Computed values

chromium vanadium fluoride CrVF7 (P-1)
functional: r²SCAN+U+rVV10
mass per unit volume: 3.72 g/cm³
energy above the convex hull of competing phases: 6 meV per atom

strontium magnesium oxide SrMg4O5 (Cmcm)
functional: r2SCAN
mean atomic volume: 10.6 A^3/atom

ScMoN2 (R-3m)
functional: r2SCAN
mass per unit volume: 6.69 g/cm³
cohesive energy E_c: 6.05 eV per atom
density of states at the Fermi level: 0.456 per eV per atom

β-B2O3 (Cmc21)
functional: r2SCAN
net magnetization: 0.00 μB/atom

Ga3As2P (Imm2)
functional: HSE06
formation energy: -0.47 eV per atom

tungsten iron carbide WFeC (Pnma)
functional: r2SCAN
remark: the magnetic order is undecided
net magnetization: 0.00 μB/atom

silver scandium aluminum oxide Ag2ScAlO4 (P2/m), (11-1) surface plane
functional: r2SCAN
VBM depth below vacuum: 5.18 eV

Sc3FeC4 (Immm)
functional: r2SCAN
formation energy: -0.50 eV per atom

Ta-Mn-Al compound TaMnAl (Cmcm), (100) surface plane
functional: r2SCAN
E_surf: 2.27 J m⁻²

Nb-V-Au-Hg compound Nb2V10Au3Hg (Pmmm), (221) surface plane
functional: PBEsol
E_vac − E_F: 4.29 eV

scandium iridium sulfide ScIrS3 (C2/m)
functional: r²SCAN+rVV10
mass per unit volume: 5.79 g/cm³
energy above the convex hull of competing phases: 59 meV per atom
cohesive energy E_c: 5.51 eV per atom

calcium iron palladium arsenide Ca3Fe2Pd2As4 (C2/m)
functional: r2SCAN
mean atomic volume: 19.4 A^3/atom

MgHfF6 (Fm-3m)
functional: r2SCAN
mean atomic volume: 15.7 A^3/atom

tin niobium oxide SnNb2O5 (Pmmm)
functional: r²SCAN+rVV10
mean atomic volume: 11.6 A^3/atom

platinum tin sulfide PtSnS2 (C2/c)
functional: r²SCAN+rVV10
net magnetization: 0.00 μB/atom

TiOF2 (Imma)
functional: r²SCAN+rVV10
formation energy: -3.48 eV per atom